Simulation summary

1. O-elimination step cyclo[C(O)CHCHCHCHCH]* → cyclo[CCHCHCHCHCH]* + O* on an Rh(100) slab: rev-vdW-DF2 (remark: this method missed its lab check) barrier height from the adsorbed reactant to the transition state 1.56 eV
2. CH₃CH(CH₂)CH₃ transfer from Al(CH₃CH(CH₂)CH₃)3Cl* to the Al-terminated NiAl(100) surface to give Al(CH₃CH(CH₂)CH₃)2Cl* and CH₃CH(CH₂)CH₃*: optB88-vdW//rev-vdW-DF2 (remark: the same calculation in rev-vdW-DF2 missed its lab check) barrier height from the adsorbed reactant to the transition state 0.33 eV
3. the reaction cyclo[CH(O)CHCHCHCHCH]* → cyclo[CCHCHCH(O)CHCH]* + H* on Ir(100): optB88-vdW//rev-vdW-DF2 (remark: the same calculation in rev-vdW-DF2 missed its lab check) barrier height from the adsorbed reactant to the transition state 0.69 eV
4. H₂O₂(a) → OOH(a) + H(a) on the Co(0001) facet: r2SCAN+rVV10//rev-vdW-DF2 (remark: the same calculation in rev-vdW-DF2 missed its lab check; only an estimate, as no saddle converged; a reactant or product has no intact minimum; further bonds break past the saddle) barrier height from the adsorbed reactant to the transition state 0.82 eV, ETS − E(gas-phase reactant) 0.15 eV
5. the reaction COH* → CO* + H* on Si/Ti-terminated C54-TiSi2(131) (axes a < b < c): optB88-vdW//rev-vdW-DF2 (remark: the same calculation in rev-vdW-DF2 missed its lab check) barrier height from the adsorbed reactant to the transition state 0.68 eV
6. CoH(PF₃)₄(ads) → CoH(PF₃)₃(ads) + PF₃(ads) on the Si-terminated (111) surface of CoSi₂ at a N(CH₃)₂ precoverage of 2.7 nm⁻², periodic surface cell of 1.49 square nanometres: optB88-vdW//rev-vdW-DF2 (remark: the same calculation in rev-vdW-DF2 missed its lab check on clean surfaces' barriers) barrier height from the adsorbed reactant to the transition state 1.23 eV, ETS − E(gas-phase reactant) 0.07 eV, transition-state energy relative to that on the clean surface, both referenced to the gas phase -0.73 eV
7. the reaction AlI3* → AlI2* + I* on Al/Cu-terminated θ-CuAl2(101): rev-vdW-DF2 (remark: this method missed its lab check) barrier height from the adsorbed reactant to the transition state 0.01 eV, ETS − E(gas-phase reactant) -1.93 eV
8. formation of TiCl₂* and N(CH₃)₂* from Ti(N(CH₃)₂)Cl₂* on Ti₅Si₃(0001) terminated by both Si and Ti atoms: RPBE//rev-vdW-DF2 (remark: the program warned about an electronic state) barrier height from the adsorbed reactant to the transition state 0.56 eV